Compound; System; Theory; Remark; Result
bilayer of BiTeBr (Te-Bi-Br from the bottom) in AbC CaB stacking; stacking sequence read from the bottom up, capital letters denote anions; rev-vdW-DF2; "not checked against measurements; sensitive to the choice of valence shells"; "relative energy with respect to AbC AbC stacking 90.11 meV per unit cell; interlayer distance between facing atomic planes 3.843 angstrom"
AbC/BcA-stacked PtSSe over HfS2 (Se, Pt and S planes from the bottom up); stacking listed bottom to top, anions in uppercase, layers strained to a common in-plane lattice constant; HSE06-D3(BJ) on r²SCAN+rVV10 geometries; "not checked against measurements; sensitive to the layer spacing, which this method didn't relax"; relative energy with respect to AbC AbC stacking 24.03 meV per unit cell
parallel bilayer of CaI2 in AbC CaB stacking; stacking sequence read from the bottom up, capital letters denote anions; HSE06-D3(BJ) on r²SCAN+rVV10 geometries; "not checked against measurements; sensitive to the layer spacing, which this method didn't relax"; relative energy with respect to AbC AbC stacking 113.33 meV per unit cell